formula & case & functional & remark & smallest Pd-Pd separation within the cluster [angstrom] & shortest interatomic distance to S in the surface [angstrom] & cluster charge by Bader (QTAIM) partitioning [e] & sum of the Hirshfeld spin moments of the cluster atoms [μB] & metal–support adhesion energy of the whole cluster, with the free cluster held in its adsorbed shape (positive if bound) [eV] \\
\hline
a 6-atom Pd cluster on monolayer 1T-SnS2 & lowest flat-lying form & r2SCAN+rVV10 & the flat form isn't level & 2.72 & 2.26 & 0.66 & 0.0 & 11.70 \\